crystal; symmetry; theory; remark; result
ZrTi2C2; R-3m; DFT (r2SCAN); elastically unstable; "11 component of the elastic stiffness tensor in Voigt notation 375 GPa; 12 component of the elastic stiffness tensor in Voigt notation 76.5 GPa; 13 component of the elastic stiffness tensor in Voigt notation 54.9 GPa; 33 component of the elastic stiffness tensor in Voigt notation 279 GPa; 44 component of the elastic stiffness tensor in Voigt notation 3.4 GPa; 14 component of the elastic stiffness tensor in Voigt notation -27.9 GPa"
yttrium gallium germanide Y4GaGe3; Pmm2, #25; DFT (r2SCAN); -; "11 component of the elastic stiffness tensor in Voigt notation 160 GPa; 12 component of the elastic stiffness tensor in Voigt notation 61.8 GPa; 13 component of the elastic stiffness tensor in Voigt notation 23.2 GPa; 22 component of the elastic stiffness tensor in Voigt notation 155 GPa; 23 component of the elastic stiffness tensor in Voigt notation 38.4 GPa; 33 component of the elastic stiffness tensor in Voigt notation 184 GPa"
α-B; R-3m; DFT (r2SCAN); -; "11 component of the elastic stiffness tensor in Voigt notation 464 GPa; 12 component of the elastic stiffness tensor in Voigt notation 111 GPa; 13 component of the elastic stiffness tensor in Voigt notation 40.3 GPa; 33 component of the elastic stiffness tensor in Voigt notation 630 GPa; 44 component of the elastic stiffness tensor in Voigt notation 222 GPa; 14 component of the elastic stiffness tensor in Voigt notation 27.6 GPa"
sodium cerium bromide Na2CeBr6; R-3, #148; r2SCAN+rVV10; -; "11 component of the elastic stiffness tensor in Voigt notation 27.2 GPa; 12 component of the elastic stiffness tensor in Voigt notation 9.2 GPa; 13 component of the elastic stiffness tensor in Voigt notation 7.1 GPa; 33 component of the elastic stiffness tensor in Voigt notation 19.2 GPa; 44 component of the elastic stiffness tensor in Voigt notation 5.4 GPa; 14 component of the elastic stiffness tensor in Voigt notation 0.0 GPa"
MgCrO4·5H2O; P-1, #2; r2SCAN+rVV10; -; "24 component of the elastic stiffness tensor in Voigt notation 0.7 GPa; 25 component of the elastic stiffness tensor in Voigt notation -6.5 GPa; 26 component of the elastic stiffness tensor in Voigt notation -4.7 GPa; 34 component of the elastic stiffness tensor in Voigt notation -6.8 GPa; 35 component of the elastic stiffness tensor in Voigt notation -3.7 GPa; 36 component of the elastic stiffness tensor in Voigt notation -1.7 GPa"
Zr2Ti3Al intermetallic; P-62c, #190; DFT (r2SCAN); -; "11 component of the elastic stiffness tensor in Voigt notation 157 GPa; 12 component of the elastic stiffness tensor in Voigt notation 72.6 GPa; 13 component of the elastic stiffness tensor in Voigt notation 72.6 GPa; 33 component of the elastic stiffness tensor in Voigt notation 206 GPa; 44 component of the elastic stiffness tensor in Voigt notation 66.7 GPa"
calcium indium silicide Ca3In2Si4; C2/m, #12; DFT (r2SCAN); -; "44 component of the elastic stiffness tensor in Voigt notation 22.5 GPa; 55 component of the elastic stiffness tensor in Voigt notation 30.9 GPa; 66 component of the elastic stiffness tensor in Voigt notation 37.9 GPa; 15 component of the elastic stiffness tensor in Voigt notation 1.8 GPa; 25 component of the elastic stiffness tensor in Voigt notation -9.0 GPa; 35 component of the elastic stiffness tensor in Voigt notation -2.0 GPa"
Co5Ni3Al18 intermetallic; Cm, #8; DFT (r2SCAN); -; "11 component of the elastic stiffness tensor in Voigt notation 299 GPa; 12 component of the elastic stiffness tensor in Voigt notation 81.2 GPa; 13 component of the elastic stiffness tensor in Voigt notation 71.7 GPa; 22 component of the elastic stiffness tensor in Voigt notation 279 GPa; 23 component of the elastic stiffness tensor in Voigt notation 65.5 GPa; 33 component of the elastic stiffness tensor in Voigt notation 250 GPa"